Simulation summary

| Crystal | Space group | System | measured | Theory | Remark | Result |
|---|---|---|---|---|---|---|
| Al4Pt5Rh | P4/mmm, tetragonal | - | - | DFT (r2SCAN) | - | density 13.70 g/cm³; mean distance to the nearest neighbour 2.641 Å; lattice constant a 2.843 Å; lattice constant c 17.79 Å; mean distance from the Al site to its 12 nearest neighbours 2.717 Å |
| PtSnHfTe6 | P3m1, trigonal | - | - | r2SCAN+D3(BJ) | - | density 7.899 g/cm³; mean distance to the nearest neighbour 2.840 Å; lattice constant a 4.051 Å; lattice constant c 18.61 Å; mean distance from the Te site to its 3 nearest neighbours 2.842 Å |
| CaCu2GeSe4 | I-42m, tetragonal | - | - | DFT (r2SCAN) | - | density 4.812 g/cm³; mean distance to the nearest neighbour 2.456 Å; lattice constant a 6.165 Å; lattice constant c 10.09 Å; mean distance from the Ca site to its 4 nearest neighbours 2.863 Å |
| Pt2Pd3RuSi3 | Amm2, orthorhombic | - | - | DFT (r2SCAN) | - | density 11.53 g/cm³; mean distance to the nearest neighbour 2.409 Å; lattice constant a 3.706 Å; lattice constant b 11.14 Å; lattice constant c 6.241 Å; mean distance from the Pt site to its 12 nearest neighbours 2.750 Å |
| gold(III) fluoride | C2/m, monoclinic | - | AuF3 (P6122): density = 6.7 g/cm³ (293 K, pycnometry) | r2SCAN+D3(BJ) | - | density 6.948 g/cm³; mean distance to the nearest neighbour 1.938 Å; lattice constant a 7.452 Å; lattice constant b 8.786 Å; lattice constant c 5.003 Å; β of the conventional cell 132.2 ° |
| cubic sodium tantalate | Pm-3m, cubic | - | a = 3.881 Å (perovskite); NaTaO3 (Pnma): density = 7.127 g/cm³ (single crystal) | DFT (PBEsol) | - | density 6.812 g/cm³; mean distance to the nearest neighbour 2.136 Å; lattice constant a 3.945 Å; mean distance from the Ta site to its 6 nearest neighbours 1.973 Å |
| TaGe | P63/mmc | - | - | DFT (r2SCAN) | - | density 12.57 g/cm³; mean distance to the nearest neighbour 2.706 Å; lattice constant a 3.078 Å; lattice constant c 8.165 Å; shortest distance from Ta to another atom 2.706 Å |
| NiCr | P4/mmm, tetragonal | - | - | DFT (PBEsol) | - | density 8.564 g/cm³; mean distance to the nearest neighbour 2.412 Å; lattice constant a 2.412 Å; lattice constant c 3.689 Å; mean distance from the Ni site to its 12 nearest neighbours 2.479 Å |
| TiCdP2O8 | C2/m, monoclinic | - | - | DFT (r2SCAN) | - | density 4.009 g/cm³; mean distance to the nearest neighbour 1.612 Å; lattice constant a 8.037 Å; lattice constant b 5.262 Å; lattice constant c 6.863 Å; β of the conventional cell 91.69 ° |
| Al2Cu3Ti3Ni2 | Pm, monoclinic | - | - | DFT (r2SCAN) | - | density 6.241 g/cm³; mean distance to the nearest neighbour 2.587 Å; lattice constant a 3.859 Å; lattice constant b 3.845 Å; lattice constant c 9.270 Å; β of the conventional cell 102.0 ° |
| Mg5La2Si3 | P4mm, tetragonal | - | - | DFT (r2SCAN) | - | density 3.530 g/cm³; mean distance to the nearest neighbour 2.751 Å; lattice constant a 4.371 Å; lattice constant c 11.91 Å; mean distance from the La site to its first shell of neighbours 3.435 Å |
| Ga2MgGeN4 | Pmm2, orthorhombic | - | - | DFT (r2SCAN) | - | density 5.208 g/cm³; mean distance to the nearest neighbour 1.886 Å; lattice constant a 3.187 Å; lattice constant b 6.484 Å; lattice constant c 4.512 Å; mean distance from the Ge site to its 4 nearest neighbours 1.889 Å |
| InZnY2 | Fm-3m, cubic | - | - | DFT (r2SCAN) | - | density 6.009 g/cm³; mean distance to the nearest neighbour 3.179 Å; lattice constant a 7.342 Å; shortest distance from In to another atom 3.179 Å |
| In2La2ZnMg | Cmcm, orthorhombic | - | - | DFT (r2SCAN) | - | density 5.946 g/cm³; mean distance to the nearest neighbour 3.044 Å; lattice constant a 16.11 Å; lattice constant b 6.425 Å; lattice constant c 6.447 Å |
| Ba4Zn6AlTlSn8 | I-42m | - | - | DFT (r2SCAN) | - | density 6.622 g/cm³; mean distance to the nearest neighbour 2.934 Å; lattice constant a 6.866 Å; lattice constant c 22.58 Å; mean distance from the Al site to its 4 nearest neighbours 2.763 Å |
| AlGaPd2Co2Ti2 | P-4m2, tetragonal | - | - | DFT (r2SCAN) | - | density 7.825 g/cm³; mean distance to the nearest neighbour 2.617 Å; lattice constant a 4.277 Å; lattice constant c 6.068 Å; mean distance from the Ti site to its 8 nearest neighbours 2.622 Å |
| ZrW2 | P63/mmc | - | ZrW2 (Cu2Mg type, Fd-3m): density = 14.31 g/cm³ | DFT (r2SCAN) | - | density 13.71 g/cm³; mean distance to the nearest neighbour 2.822 Å; lattice constant a 5.428 Å; lattice constant c 8.717 Å; mean distance from the Zr site to its 16 nearest neighbours 3.198 Å |
| Pd2RhNiMg4Sb4 | I222, orthorhombic | - | - | DFT (PBEsol) | - | density 6.851 g/cm³; mean distance to the nearest neighbour 2.677 Å; lattice constant a 6.103 Å; lattice constant b 6.132 Å; lattice constant c 12.42 Å; mean distance from the Pd site to its 12 nearest neighbours 2.854 Å |
| K3NaAg2SbBi | P1 | - | - | hybrid DFT (HSE06) | - | density 4.224 g/cm³; mean distance to the nearest neighbour 3.120 Å; lattice constant a 8.332 Å; lattice constant b 9.098 Å; lattice constant c 9.149 Å |
| MnSi2 | P4/mmm | - | MnSi2 (phase not stated): density = 5.24 g/cm³ (286 K) | DFT (PBEsol) | - | density 4.738 g/cm³; mean distance to the nearest neighbour 2.330 Å; lattice constant a 3.828 Å; lattice constant c 2.657 Å; mean distance from the Si site to its 10 nearest neighbours 2.546 Å |
| ScInN2 | P-3m1, trigonal | ordering with P-3m1 symmetry, 25% of pairs unlike | - | hybrid DFT (HSE06) | - | density 5.555 g/cm³; mean distance to the nearest neighbour 2.153 Å; lattice constant a 3.728 Å; lattice constant c 18.66 Å |
| Y2CoPd3 | R-3m | - | - | DFT (r2SCAN) | - | density 8.527 g/cm³; mean distance to the nearest neighbour 2.765 Å; lattice constant a 5.448 Å; lattice constant c 12.64 Å; mean distance from the Co site to its 6 nearest neighbours 2.628 Å |
| Al5Ni2RhCo2 | Amm2, orthorhombic | - | - | DFT (PBEsol) | - | density 6.606 g/cm³; mean distance to the nearest neighbour 2.462 Å; lattice constant a 2.843 Å; lattice constant b 4.089 Å; lattice constant c 20.46 Å; mean distance from the Rh site to its 14 nearest neighbours 2.677 Å |
| Pt5Cr3 | P4/mmm, tetragonal | - | - | DFT (r2SCAN) | - | density 15.87 g/cm³; mean distance to the nearest neighbour 2.661 Å; lattice constant a 2.828 Å; lattice constant c 14.80 Å; mean distance from the Cr site to its 12 nearest neighbours 2.724 Å |
| RbReO3Cl | P21/m | - | - | DFT (r2SCAN) | - | density 4.650 g/cm³; mean distance to the nearest neighbour 2.197 Å; lattice constant a 6.516 Å; lattice constant b 3.990 Å; lattice constant c 10.28 Å; β of the conventional cell 108.4 ° |
| YGdO4 | C2/m, monoclinic | ordering with C2/m symmetry, 64% of pairs unlike | - | DFT (PBEsol) | - | density 6.656 g/cm³; mean distance to the nearest neighbour 1.989 Å; lattice constant a 13.29 Å; lattice constant b 3.814 Å; lattice constant c 6.594 Å; β of the conventional cell 112.2 ° |
| MgGaInO4 | R3m, rhombohedral | - | - | DFT (PBEsol) | - | density 5.542 g/cm³; mean distance to the nearest neighbour 1.988 Å; lattice constant a 3.345 Å; lattice constant c 25.30 Å; mean distance from the Mg site to its 4 nearest neighbours 1.984 Å |
| YAu2Ga2 | P4/nmm | - | - | DFT (PBEsol) | - | density 10.77 g/cm³; mean distance to the nearest neighbour 2.649 Å; lattice constant a 4.250 Å; lattice constant c 10.62 Å; mean distance from the Au site to its first shell of neighbours 2.551 Å |
| rocksalt magnesium sulfide | - | - | density = 2.66 g/cm³ (NaCl type), a = 5.19 Å (NaCl, 298 K) | DFT (r2SCAN) | - | density 2.671 g/cm³; mean distance to the nearest neighbour 2.597 Å; lattice constant a 5.195 Å; mean distance from the Mg site to its 6 nearest neighbours 2.597 Å |
| neptunium triiodide | P6_3/m, hexagonal | - | NpI3 (Cmcm): density = 6.82 g/cm³ (298 K) | DFT (PBEsol) | not the ground state | density 7.158 g/cm³; mean distance to the nearest neighbour 3.206 Å; lattice constant a 8.548 Å; lattice constant c 4.530 Å; mean distance from the I site to its 11 nearest neighbours 3.650 Å |
| Al2Ga2SnO8 | C2/m | - | - | DFT (r2SCAN) | - | density 5.028 g/cm³; mean distance to the nearest neighbour 1.841 Å; lattice constant a 11.97 Å; lattice constant b 3.060 Å; lattice constant c 9.480 Å; β of the conventional cell 123.1 ° |
| CuMoTi6 | Cmmm, orthorhombic | - | - | DFT (r2SCAN) | - | density 5.754 g/cm³; mean distance to the nearest neighbour 2.701 Å |